Calculated properties

compound & space group & functional & energy of mixing from SiS and GeS in the Cmc21 structure [meV/atom] \\
\hline
monoclinic ordered Si$_{0.5}$Ge$_{0.5}$S & Cm & HSE06+D3(BJ) & 10.29 \\